Computed values

r2SCAN on r2SCAN+rVV10 geometries run on pristine tungsten (110) substrate, reacted InCl3 (split into In (on W) and 3 × Cl (on W)), adsorbed at a surface density of 0.88 × 10¹⁴ per cm² (remark: other products may be lower) finished: work function after adsorption = 4.44 eV
r2SCAN run on amorphous ternary oxide containing indium and zinc in a mole ratio of 1 to 2, O atom (bonded to 3 In and 1 Zn; 3.39 Å from the defect) at interstitial H (charge -1; as a hydroxyl; nearest metals Zn at 2.4 Å, Zn at 2.4 Å, In at 2.6 Å, In at 2.7 Å and Zn at 2.7 Å) (remark: such values missed their lab check; a learned potential made the glass; it may ionize in a larger cell; metals trap two of the electrons, and in HSE06 such forms are almost never as stable as charge +1; includes a lasting rearrangement of the glass; the sign means little, as η is near 1) finished: oxygen-17 quadrupolar coupling C_Q = 2.09 MHz, electric-field-gradient (EFG) asymmetry η = 0.93